Calculated properties

PBE0 gives the C<sub>O</sub>-Al<sub>Ga</sub> complex in β-gallium oxide (remark: Al_Ga–C_O(+2) has rearranged away from the named sites; the host may rearrange around Al_Ga–C_O(+2)) a (+2/0) defect level above the top of the valence band of 2.84 eV. r²SCAN gives a (1 1 0)-oriented Ca<sub>2</sub>ZnCrN<sub>4</sub> surface (Pmn2<sub>1</sub>) (top layer Zn, then N) a surface energy γ of 0.9 J/m². r²SCAN gives a (110) slab of Al8Fe4Dy (I4/mmm, No. 139) (DyFe2 termination above 2 Al) a work function Φ of 3.5 eV. r²SCAN predicts that a dilute Bi solute in DyRu2Si2 (I4/mmm) (remark: it replaces Si; with a chemical potential of -1.92 eV for the replaced atom) has a heat of solution ΔH<sub>sol</sub> from the pure element of 0.92 eV. r²SCAN+U+rVV10 predicts that MnIBr<sub>4</sub> (C2/c) has a manganese site moment of 4.32 μB and an iodine site moment of -0.19 μB. r²SCAN predicts that the (010) surface of Fe3Ir8 (C2/m) (ending in Fe3Ir8 over Fe3Ir8) has a surface energy γ of 2.9 J/m². HSE gives PbInS<sub>2</sub>Br (P2<sub>1</sub>/m) a calculated monolayer band gap of 2.94 eV. r²SCAN predicts that a (2 1 0)-oriented ullmannite-type PdSbSe surface (top layer 2 Sb, then 2 Pd) has a work function Φ of 4.9 eV. HSE predicts that a (1 1 0)-oriented Ca<sub>3</sub>Al<sub>2</sub>As<sub>4</sub> surface (C2/c) (top layer Ca, then As, from the bulk band edges) has an electron affinity (EA) of 1.9 eV. r²SCAN gives a (1 0 0)-oriented Ba<sub>4</sub>Ti<sub>3</sub>O<sub>10</sub> surface (I4/mmm) (top layer Ba<sub>4</sub>Ti<sub>3</sub>O<sub>10</sub>, then Ba<sub>4</sub>Ti<sub>3</sub>O<sub>10</sub>, from the bulk band edges) an IP of 4.6 eV. r²SCAN with HSE06 band edges predicts that a V<sub>S</sub> center in arsenopyrite-type RuSbS (growth conditions most conducive to defect formation) (remark: further charges may be stable) has a defect formation energy E^f for a mid-gap Fermi level of 2.72 eV. r²SCAN predicts that a (11-20)-oriented Ba<sub>3</sub>LaIrO<sub>6</sub> surface (R-3c) (top layer 2 Ba, then 2 O) has a surface energy γ of 0.8 J/m². r²SCAN predicts that a (1 1 2)-oriented MgPd<sub>5</sub>As surface (P4/mmm) (top layer 2 Pd, then MgPdAs) has a mean in-plane tensile surface stress of 1.5 N/m. r²SCAN+rVV10 with HSE06 band edges gives a V<sub>S</sub> center in Mo<sub>2</sub>SeS<sub>3</sub> (P-6m2) (on the 2g position, fractional coordinates 0, 0, 0.31) an acceptor ionization energy (0/-1) of 0.88 eV, a (0/-1) defect level below the bottom of the conduction band of 0.36 eV, a (-1/-2) defect level above the top of the valence band of 0.90 eV and a (-1/-2) defect level below the bottom of the conduction band of 0.34 eV. r²SCAN gives a neutral V<sub>S</sub> center in Ag<sub>2</sub>In<sub>2</sub>GeS<sub>6</sub> (Cc) (Wyckoff position 4a at (0.2, 0.01, 0.8), S-rich limit) a defect formation energy of 1.4 eV. r²SCAN with HSE06 band edges gives a N<sub>S</sub> center in Cu<sub>2</sub>CdGeSe<sub>3</sub>S (Cm) an acceptor ionization energy (0/-1) of 0.04 eV and a (0/-1) defect level below the bottom of the conduction band of 0.98 eV. r²SCAN gives a (1 0 0)-oriented columbite-type magnesium metavanadate surface (top layer O, then V, from the bulk band edges) an electron affinity (EA) of 5.7 eV. r²SCAN+rVV10 gives the (010) surface of C10H12MnN2O6 (C2/c) (ending in 2 H (out of O2H2) over 2 O (out of O2H2) and 2 H, from the bulk band edges) an electron affinity (EA) of 2.1 eV. r²SCAN gives a neutral V<sub>Ti</sub> center in La<sub>3</sub>AlTiS<sub>7</sub> (P6<sub>3</sub>) (Ti-rich chemical potentials) a defect formation energy of 1.2 eV. r²SCAN+rVV10 predicts that the (100) surface of Bi2AsS2 (C2/m) (ending in Bi over S and As) has a surface energy γ of 0.6 J/m². r²SCAN predicts that a (0 0 1)-oriented Mn<sub>3</sub>CoAl<sub>4</sub> surface (P4/mmm) (top layer Mn, then Al, Mn and Al) has a work function Φ of 3.7 eV. r²SCAN+rVV10 with HSE06 band edges gives a Mg<sub>i</sub> center in MgZnSe<sub>2</sub> (R3m) (remark: further charges may be stable) a number of unpaired electrons (q = +2) of 0.00 and a number of unpaired electrons (q = +1) of 1. HSE predicts that a Si<sub>N</sub> center in γ-germanium nitride (remark: further charges may be stable) has a (+3/+1) defect level above the top of the valence band of 1.64 eV, a (+3/+1) defect level below the bottom of the conduction band of 1.80 eV, a (+1/0) defect level above the top of the valence band of 2.94 eV, a donor ionization energy (+1/0) of 0.50 eV, an acceptor ionization energy (0/-1) of 3.13 eV and a (0/-1) defect level below the bottom of the conduction band of 0.31 eV. r²SCAN+rVV10 predicts that a random substitutional alloy of Mo(Te<sub>1−x</sub>O<sub>x</sub>)<sub>2</sub> (x = 0.0335) (P6<sub>3</sub>/mmc) has a formation enthalpy of -0.3 eV atom⁻¹.